DFT results

Calculations on selenium on the phosphorus site in Al4NP3 (P-43m, no. 215) (site fraction 1/12) with DFT-PBE yield a lattice constant a of 5.230 Å, a mean distance from the doped site to its 4 nearest neighbours of 2.500 Å and a change in volume per atom of 0.892 %. Calculations on CdI2-type FeI2 with r2SCAN+rVV10 yield a density of states within about 0.2 eV of the Fermi level of 0.887 states/eV per atom, a mean Fermi velocity of 1.386 10⁵ m/s, a spin polarisation near the Fermi level of -100 % and a largest spin moment on one atom of 3.505 μB. In experiments on it, the ordered moment is 3.7 μB (CdI2 type, for Fe). With DFT-PBEsol, we obtain for C2Ca-II(010) (film thickness 8.2 Å) an electron affinity of 3.40 eV. With DFT-PBEsol, we obtain for CsSrI2Cl (Pm) (remark: doubtful: it includes the strain energy of another functional's geometry) a formation energy of -1.97 eV/atom. With DFT-PBE, we obtain for the neutral silicon vacancy (site 2 of 5) in GeN8Si5 (Pm, no. 6) (cell size N_atoms = 28) (remark: doubtful) a largest spin moment on one atom of 0.631 μB. Calculations on cubic F2Sr(311) (Fm-3m, no. 225) (film thickness 13.9 Å) with LAK (remark: doubtful: it includes the strain energy of another functional's geometry) yield a surface energy of 1.16 J/m2. In experiments on F2Sr (fluorite, Fm-3m), the surface energy is 0.356 J/m² (controlled cleavage). Calculations on GaAlAsSb (P3m1) with MACE-MPA-0 (machine-learned potential) (remark: without LO-TO splitting) yield a highest zone-center phonon frequency of 334 cm-1. Calculations on AlBN2(11-20) (P3m1, no. 156) (film thickness 7.1 Å) with DFT-HSE06 yield an electron affinity of 2.01 eV. Calculations on arsenic on the oxygen site (site 5 of 7) in O7P2Sn (P-1, no. 2) (site fraction 1/28) with DFT-PBE yield a net spin moment of the cell of 1 μB and a largest spin moment on one atom of 0.320 μB. Calculations on AlMo3W2 (Pm, no. 6) with revTPSS yield a density of states within about 0.4 eV of the Fermi level of 0.539 states/eV per atom. With DFT (LDA), we obtain for CsPbBr2Cl (P4/mmm) a density of 4.794 g/cm³, a mean distance to the nearest neighbour of 3.063 Å, a lattice constant a of 5.799 Å, a lattice constant c of 5.515 Å, a mean distance from Br to its 2 nearest neighbours of 2.899 Å and a mean distance from Cl to its 2 nearest neighbours of 2.758 Å. With HSE06@PBE, we obtain for a two-dimensional (2D) nanosheet of GaTe (R3m, no. 160) (1L nanosheet) an ionization energy of 5.66 eV. Measurements on GaTe (C2/m) find an ionisation energy of 4.95 eV. With DFT-PBE, we obtain for a sheet of Y4C4I3Br a density of states within about 0.4 eV of the Fermi level of 0.247 states/eV per atom. Calculations on CdPbTe2 (Pmn21, no. 31) with PET-OMAD-S (machine-learned potential) (remark: doubtful: it relaxed to a cell whose proportions differ from the given one's by over 8%) yield a lowest optical phonon at the zone centre (negative if imaginary) of 21.93 cm⁻¹. Calculations on rock-salt NSc(001) (film thickness 9.0 Å) with DFT-PBEsol (remark: doubtful: it includes the strain energy of another functional's geometry) yield a surface energy of 1.39 J/m2. Calculations on a neutral Se vacancy (site 5 of 5) in In2Ga6Se5S3 (P3m1) (48-atom cell, from the pure elements) with PBEsol+D3 (remark: doubtful: it includes the strain energy of another functional's geometry) yield a formation energy of 3.00 eV. With DFT (LDA), we obtain for the (10-10) surface of δ′-NbN (P63/mmc) (10.3 Å film) (remark: doubtful: it includes the strain energy of another functional's geometry) a surface energy of 2.93 J/m2. Calculations on platinum on the nickel site in Fe2Ni (P-3m1, no. 164) (site fraction 1/9) with MACE-MPA-0 (machine-learned potential) yield a substitution energy of -0.26 eV. With PBE+D3, we obtain for Ge2PbSn(11-20) (P3m1, no. 156) (film thickness 8.9 Å) a surface energy of 0.62 J/m2. Calculations on the neutral nitrogen vacancy in AlInN2 (I-42d, no. 122) (cell size N_atoms = 32) with DFT-PBE (remark: doubtful) yield a net spin moment of the cell of 0.459 μB and a largest spin moment on one atom of 0.023 μB. Calculations on C5MoTa3W (Imm2, no. 44) with DFT-PBEsol yield a formation energy of -0.35 eV/atom. With DFT (LDA), we obtain for AlN4Sc3(11-20) (R-3m, no. 166) (film thickness 7.8 Å) an ionization energy of 3.69 eV. With DFT-PBEsol, we obtain for Ge2PbSi (R3m, no. 160) a density of states within about 0.2 eV of the Fermi level of 0.138 states/eV per atom. Calculations on BCoNi(010) (Ima2, no. 46) (film thickness 4.9 Å) with DFT-PBEsol yield a net magnetic moment of 0.23 μB/atom.